Computed values

r2SCAN+rVV10 gives rhombohedral F$_6$NiSr [R$\bar{3}$m, #166] a total magnetic moment per atom of 0.0 μ_B/atom. r2SCAN+rVV10 predicts that rhombohedral KPSn [R$\bar{3}$m, #166] has a total magnetic moment per atom of 0.0 μ_B/atom. DFT (r2SCAN) gives tetragonal FeN$_3$Ti$_3$ [P4/mmm, #123] (remark: the magnetic order is undecided) a total magnetic moment per atom of 0.2 μ_B/atom. DFT (r2SCAN) predicts that Cs4PdSn4 [I222] has a total magnetic moment per atom of 0.0 μ_B/atom. DFT (r2SCAN) predicts that orthorhombic AlFe$_8$Ge$_3$ [Pmm2, #25] has a total magnetic moment per atom of 1.6 μ_B/atom. r2SCAN+rVV10 gives tetragonal BaNa$_2$Sb$_2$ [I4/mmm, #139] a total magnetic moment per atom of 0.0 μ_B/atom. r2SCAN+rVV10 predicts that orthorhombic indium(I) chloride (InCl) [Pnma, #62] has a total magnetic moment per atom of 0.0 μ_B/atom. hybrid DFT (HSE06) predicts that tetragonal BiLu$_2$O$_2$ [I4/mmm, #139] has a total magnetic moment per atom of 0.0 μ_B/atom. DFT (r2SCAN) predicts that rhombohedral Ir$_2$Zn$_3$ [R$\bar{3}$m, #166] has a total magnetic moment per atom of 0.0 μ_B/atom. r2SCAN+rVV10 gives tetragonal BeC$_2$O$_4$ [I4/mcm, #140] a total magnetic moment per atom of 0.0 μ_B/atom. DFT (r2SCAN) gives orthorhombic B$_2$BeV [Cmcm, #63] a total magnetic moment per atom of 0.0 μ_B/atom. DFT (r2SCAN) gives tetragonal BeC$_2$N$_2$Sr$_2$ [I4/mmm, #139] a total magnetic moment per atom of 0.0 μ_B/atom. DFT (r2SCAN) predicts that tetragonal Ge$_3$LaOs$_4$Ta [I4mm, #107] has a total magnetic moment per atom of 0.0 μ_B/atom. hybrid DFT (HSE06) gives cubic silver(I) selenide (Ag$_2$Se) [Fm$\bar{3}$m, #225] a total magnetic moment per atom of 0.0 μ_B/atom. DFT (r2SCAN) gives hexagonal Ca$_2$Cl$_6$Pb [P$\bar{6}$, #174] a total magnetic moment per atom of 0.0 μ_B/atom. DFT (r2SCAN) predicts that RbPb [C2/c] has a total magnetic moment per atom of 0.0 μ_B/atom.